First-principles data

formula	case	functional	remark	core-level Ru 3d5/2 binding energy (from the Fermi level, calibrated to one measured line) [eV]	core-level Ru 3d5/2 binding-energy shift (relative to the substrate's own line) [eV]
bare Ru(0001)	surface Ru atom (bonded to 9 Ru, and to C of the adsorbate; 0.2 Å above the adsorbate-free surface's top heavy atom) beside intact adsorbed 1,3-dimethylimidazol-2-ylidene, coverage 0.99 per nm²	PBEsol ΔSCF on r²SCAN+rVV10 geometries	its lab check passed, but had no case like this	279.86	-0.13